DFT results

Calculations on V₂Al₃ (C2/m) with HSE06 yield an electronic density of states near the Fermi level (within about 0.2 eV) of 0.223 states/eV per atom. With HSE06+D3(BJ), we obtain for 3R-NbSe2 (R3m) (remark: without LO-TO splitting) a highest Γ-point phonon frequency of 307 1/cm.